DFT results

## Ir(111)-(2×2)-O (θ = 1/4, fcc sites), surface Ir atom (bonded to O and 9 Ir, and to O of the adsorbate; 1.2 Å below the adsorbate-free surface's top heavy atom; one of 3 alike) beside reacted N2O (split into N2 (on Ir) and O (on Ir)), adsorption density 0.98 nm⁻²
r2SCAN ΔSCF on r2SCAN+rVV10 geometries results
remark: other products may be lower
core-level Ir 4f7/2 binding energy (from the Fermi level, calibrated to one measured line): 61.08 eV
core-level Ir 4f7/2 binding-energy shift (relative to the substrate's own line): 0.27 eV
initial-state part of the Ir 4f7/2 shift (relative to the substrate's own line): 0.20 eV
final-state (screening) part of the Ir 4f7/2 shift (relative to the substrate's own line): 0.07 eV